We ran PBE force theorem, mean field on rhombohedral TcNiO3 [R3c] (transition: Néel) and found that its Néel point from molecular-field theory with force-theorem exchange constants is 731 K.

When tetragonal ReZnF6 [P4/m] (transition: Néel) is calculated with PBE force theorem, mean field, the Néel point from molecular-field theory with force-theorem exchange constants is 536 K.

When beta-CoCsO2 (transition: Néel) is calculated with PBE force theorem, mean field, the Néel point from molecular-field theory with force-theorem exchange constants is 841 K.

We ran PBE force theorem, mean field on cubic perovskite TlMnCl3 [Pm-3m] (transition: Néel) and found that its Néel point from molecular-field theory with force-theorem exchange constants is 651 K.